First-principles data

[DFT-r2SCAN] Mg2Cd3S4Te (R3m): lowest zone-center optical phonon frequency (negative if imaginary) = 28.63 cm-1
[DFT-r2SCAN] HgZn5S6 (C222): calculated VBM–CBM gap = 1.97 eV